Simulation summary

When WCaON2 in P1 is calculated with r2SCAN with spin–orbit coupling, the r2SCAN gap with the coupling is 1.05 eV.
When Tl2NaRb3Cl6 in C2/m is calculated with r2SCAN with spin–orbit coupling, the r2SCAN gap with the coupling is 3.91 eV.
We ran r2SCAN with spin–orbit coupling on FrAlN4H8 in P4/n and found that its r2SCAN gap with the coupling is 3.77 eV.
We ran r2SCAN with spin–orbit coupling on UMg3N4 in I4/mmm and found that its r2SCAN gap with the coupling is 0.94 eV.
When GeS3H2 in Imm2 is calculated with r2SCAN with spin–orbit coupling, the r2SCAN gap with the coupling is 1.54 eV.
When K2AgH3 in Cmce is calculated with r2SCAN with spin–orbit coupling, the r2SCAN gap with the coupling is 3.12 eV.
When K2Cr3O10 in P21/c is calculated with r2SCAN with spin–orbit coupling, the r2SCAN gap with the coupling is 2.27 eV.
When MgBa2P2 in Ibam is calculated with r2SCAN with spin–orbit coupling, the r2SCAN gap with the coupling is 0.91 eV.
When ordered Sn0.5Ge0.25Si0.25 in I-42d is calculated with r2SCAN with spin–orbit coupling, the r2SCAN gap with the coupling is 0.20 eV.
We ran r2SCAN with spin–orbit coupling on Cu2ZrSe3 in C2/m and found that its r2SCAN gap with the coupling is 0.52 eV.
We ran r2SCAN with spin–orbit coupling on C12H12N2O4 in Cc and found that its r2SCAN gap with the coupling is 3.65 eV.
When MoAcO4Br in C2/m is calculated with r2SCAN with spin–orbit coupling, the r2SCAN gap with the coupling is 2.61 eV.
When Cs3GeS3 in C2/m is calculated with r2SCAN with spin–orbit coupling, the r2SCAN gap with the coupling is 2.53 eV.
When C20H18I4N4O2 in P-1 is calculated with r2SCAN with spin–orbit coupling, the r2SCAN gap with the coupling is 0.42 eV.
When NbGaF6 in R-3 is calculated with r2SCAN with spin–orbit coupling, the r2SCAN gap with the coupling is 3.47 eV.
We ran r2SCAN with spin–orbit coupling on ZrLi2F6 in C2/c and found that its r2SCAN gap with the coupling is 6.38 eV.